DFT results

Crystal	Space group	System	Theory	Mean density of states in a window of roughly ±0.2 eV centred on EF [states/eV per atom]	Strain energy Es [meV atom⁻¹]	Average in-plane stress (σxx + σyy)/2 (tensile > 0) [GPa]
CoBiS	Pmn21	(010) in-plane biaxial strain of +1.5%	r2SCAN+SOC	0.261	4.637	2.695